Computed values

HSE03+SOC predicts that the (010) surface of TaNbMoP3 [Cm] (6.5 Å film) has a computed E_g of 0.00 eV.
HISS predicts that a two-dimensional structure of PbSnSSe [Pm] (layer number N = 1) has a computed E_g of 1.51 eV.
r2SCAN predicts that the Y₄C₂Te(112̄0) surface [R3̄m] (slab thickness = 3.7 Å) has a computed E_g of 0.00 eV.
HSE06 predicts that the (010) surface of Sr3Cu2Ge3 [Cmcm] (11.4 Å film) has a computed E_g of 0.00 eV.